Compound, Symmetry, System, Theory, Isomeric shift of ruthenium referred to Ru metal [mm/s], Ruthenium nuclear quadrupole coupling e²Qq [mm/s], EFG tensor eigenvalue V_zz for Ru [×10²¹ V/m²], Asymmetry parameter of the electric field gradient at Ru
RuMn2Sr3O9, P-3m1, Ru-99 Moessbauer spectrometry, r2SCAN, 0.01, 0.00, -0.022, 0.00
Ru2YB2, I4/mmm, Ru-99 Moessbauer spectrometry, r2SCAN, -0.09, 1.19, 15.3, 0.00